## bare cubic TaN(100), distorted, full inhibitor layer of acetic acid (bound by AcOH → C2H3O2* + ½ H2), 1.54 nm² cell, 5.2 molecules per nm²
rev-vdW-DF2//r2SCAN+rVV10 results
remark: r2SCAN+rVV10 missed its lab check on layers' densities and losses; its electronic state is in doubt; r2SCAN+rVV10's magnetism here may be an artefact
average energy change of the reaction per molecule: -3.06 eV